With LDA, we obtain for NaZnAs in P-6m2 a formation energy of -0.35 eV/atom. With vdW-DF-C09, we obtain for Sc2ZrPd3 in P4/mmm (remark: doubtful: it includes the strain energy of another functional's geometry) a formation energy of -0.82 eV/atom. Calculations on LaGaAl in C2/m with SG4 yield a formation energy of -0.59 eV/atom. With GGA-PBEsol, we obtain for Sc2HfZrN2O4 in C2 a formation energy of -2.76 eV/atom. Calculations on Sr3CaSe4 in Cmmm with SCAN+rVV10 yield a formation energy of -2.32 eV/atom. With r²SCAN, we obtain for ZrIr2In in Fm-3m a formation energy of -0.65 eV/atom. Calculations on InAlS2 in Ima2 with PET-MAD-S 1.6 (machine-learned potential) yield a formation energy of -0.95 eV/atom. With PET-OMat-S (machine-learned potential), we obtain for Sr2PtAuZn2Si4 in C222 a formation energy of -0.52 eV/atom. Calculations on beta-CuCNS in P63mc with SevenNet-0 (machine-learned potential) yield a formation energy of 0.09 eV/atom. Calculations on TaWGe2Si2 in C2/m with LDA yield a formation energy of -0.26 eV/atom. With rSCAN, we obtain for Rb2PtC2 in P-3m1 a formation energy of -0.17 eV/atom. Calculations on Y2Rh3Al in R-3m with HSE (remark: doubtful: it includes the strain energy of another functional's geometry) yield a formation energy of -1.10 eV/atom. Calculations on In4NPSb2 in I-4 with PET-OMat-S (machine-learned potential) yield a formation energy of -0.01 eV/atom. With r2SCAN+SOC, we obtain for ZrVN in P3m1 a formation energy of -1.05 eV/atom. With HSE, we obtain for W6RhNi in Pm-3 a formation energy of 0.20 eV/atom. With vdW-DF3-opt1, we obtain for VPd2Au in P4/mmm a formation energy of -0.22 eV/atom.